First-principles data

[r2SCAN] Sc3IrO6 (space group R-3), (0001) surface: electron work function = 5.12 eV
[r²SCAN+rVV10] CuS₂Br₆ (space group P1̄, No. 2), (021̄) surface: electron work function = 5.53 eV
[r²SCAN+rVV10] KBi2 (space group Fd-3m), (110) surface: electron work function = 3.41 eV
[r2SCAN] monoclinic Pt₃Si, (101̄) surface: electron work function = 5.17 eV
[r²SCAN+rVV10] NaCu2Te2 (space group P-3m1), (10-11) surface: electron work function = 4.80 eV
[r2SCAN] Cu₂GeSeS₂ (space group Imm2, No. 44), (010) surface: electron work function = 4.64 eV
[r2SCAN] LiAg₃O₄ (space group P1̄, No. 2), (111̄) surface: electron work function = 5.81 eV
[r2SCAN] Mg₅Ag₃ (space group I4/mcm, No. 140), (411) surface: electron work function = 3.85 eV
[r2SCAN] ScO (space group Pmmn, No. 59), (031) surface: electron work function = 3.30 eV
[r2SCAN] ThAl₂ (space group Fd3̄m, No. 227), (210) surface: electron work function = 3.62 eV
[r2SCAN] CaAuIn2 (space group Cmcm), (130) surface: electron work function = 3.65 eV
[r2SCAN] Cr₃Te₂S₂ (space group C2/m, No. 12), (001) surface: electron work function = 4.66 eV